DFT results

Formula & Symmetry & System & Theory & Result \\
\hline
CdHg2Zn2S5 & R3m & - & DFT (r2SCAN) & hole mass (harmonic mean over directions) 0.303 m_e \\
Sc2In2S & R-3m & -1.5% uniaxial strain along [11-20] & DFT (PBEsol) & density of states within about 0.2 eV of the Fermi level 0.641 states/eV per atom; energy relative to the unstrained cell 1.304 meV/atom; uniaxial stress, positive in tension -1.208 GPa \\